We ran r2SCAN on rhombohedral lithium niobate (LiNbO3) in R3c (LiNbO3-type phase, stretched in the [10-10] direction under uniaxial stress conditions) and found that its distance between the Li-O neighbours that the load stretches most (at 0% tensile strain) is 2.049 Å, its distance between the Li-O neighbours that the load stretches most (at 1% tensile strain) is 2.068 Å, its distance between the Li-O neighbours that the load stretches most (at 2.5% tensile strain) is 2.099 Å, its distance between the Li-O neighbours that the load stretches most (at 5% tensile strain) is 2.160 Å, its distance between the Li-O neighbours that the load stretches most (at 7.5% tensile strain) is 2.240 Å and its distance between the Li-O neighbours that the load stretches most (at 8.8% tensile strain) is 2.346 Å.